{"formula": "AuPbBi", "sg": "P3m1", "xc": "hybrid DFT (HSE06)", "remark": "doubtful: it relaxed to a cell whose proportions differ from the given one's by over 8%", "bulk modulus [GPa]": 30}
{"formula": "rubidium cesium niobium oxide RbCs2NbO4", "sg": "#121", "xc": "DFT (PBEsol)", "bulk modulus [GPa]": 29}
{"formula": "B5N2P2As", "sg": "#119", "xc": "DFT (PBEsol)", "bulk modulus [GPa]": 205}
{"formula": "CsRb2Au3 intermetallic", "sg": "#123", "xc": "DFT (PBEsol)", "bulk modulus [GPa]": 16}
{"formula": "Be2Cd3STe4", "sg": "#44", "xc": "DFT (PBEsol)", "bulk modulus [GPa]": 50}
{"formula": "magnesium tungsten nitride Mg3WN3", "sg": "#63", "xc": "DFT (PBEsol)", "bulk modulus [GPa]": 142}
{"formula": "Hf2Ni2Sn", "sg": "Cmmm", "xc": "PET-OMat-S (machine-learned potential)", "bulk modulus [GPa]": 126}
{"formula": "ordered In2Si1.5Ge0.5O7", "sg": "#166", "xc": "MACE-MPA-0 (machine-learned potential)", "bulk modulus [GPa]": 210}